DFT results

We ran GGA-PBEsol on Na3H6TaO7 (space group R3) (+0.8% biaxial strain in the (0001) plane) (remark: doubtful) and found that its hole mass (harmonic mean over directions) is 4.856 m_e.
In the lab, SiC (cubic, F-43m) shows a smallest direct gap of 6.0 eV (300 K). When 2H-SiC (space group P63mc) is calculated with GGA-PBEsol, the computed smallest direct gap is 3.830 eV.
When Al₄Co (space group C2/m, No. 12) (at p = 10 GPa) is calculated with LDA (remark: doubtful), the lattice constant a is 8.874 Å.
When BN (hexagonal, P63/mmc) is measured, the band gap is 6.4 eV (approximate). We ran GW (G₀W₀@PBE) on wurtzite boron nitride and found that its computed band gap is 6.7 eV.